First-principles data

The (010) surface of Cd3Se2S (space group Cmc21) (3.7 Å film) was studied in r2SCAN, where its electron affinity χ equals 3.7 eV.

Ga8GeAs7 (space group P-4m2) (large pair separation) was studied in PBEsol, where its d_min(Ge–Ge) equals 5.688 angstrom.

Within PBE+D3(BJ), the Sn_Hf defect (site 2 of 2) in Hf2ZrTaSe8 (space group P2/m) (substituted fraction x = 1/4) is found to have a N(E) within ~0.4 eV of E_F of 0.279 states/eV per atom.

Ga3As2Sb (space group Imm2) was studied in PBE (remark: doubtful: it includes the strain energy of another functional's geometry), where its ΔH_f equals -0.3 eV atom⁻¹.

ordered Mg0.75Zn0.25Ge0.5Si0.5N2 (space group P1) was studied in PBEsol+D3 (remark: doubtful: it includes the strain energy of another functional's geometry), where its enthalpy of mixing ΔH_mix from the Pc end members Mg2GeSiN4 and Zn2GeSiN4 equals -4.306 meV atom⁻¹.

Within PET-OMat-S (machine-learned potential), the Mn_Ta defect in Ta (space group Im-3m) (substituted fraction x = 1/32) is found to have an energy of substitution of 0.0 eV.

Within r2SCAN+D3(BJ), a neutral Ta-on-Ga antisite in Cd2GaTaP4 (space group Pmm2) (32-atom cell) is found to have a largest single-site spin moment (m_max) of 0.242 Bohr magnetons.

Within PBE, the (0001) face of dhcp Co (14.1 Å thick film) is found to have a N(E) within ~0.2 eV of E_F of 0.897 states/eV per atom, a spin polarization P close to the Fermi level of -64.89 % and a largest single-site spin moment (m_max) of 1.761 Bohr magnetons.

Ag substituting for Mg in MgNi2O4 (space group I41/a) (1 in 4) was studied in LDA, where its computed electronic gap between occupied and empty levels equals 0.000 eV.

Within PBEsol, the (110) face of Ti2AgZn (space group P4/mmm) (4.0 Å thick film) is found to have an average nearest-neighbor distance of 2.672 angstrom, a geometric slab thickness excluding atomic radii of 1.926 angstrom and a shortest interatomic distance d_min of 2.643 angstrom.

Within PBEsol, Cu substituting for Mn in MgMn (space group Pm-3m) (1 in 16) is found to have an energy of substitution of -0.7 eV.

The N_O defect (6-fold site) in BaCuO2 (space group Cmcm) (25% N doping) was studied in LAK, where its N(E) within ~0.4 eV of E_F equals 0.451 states/eV per atom.